Compound; Space group; Theory; Remark; Energy relative to the composition-weighted average of Al5InP6 and Al5InAs6 in their Cm forms [meV atom⁻¹]
Al5As3InP3; P1; revPBE+D3(BJ); doubtful: it includes the strain energy of another functional's geometry; 1.918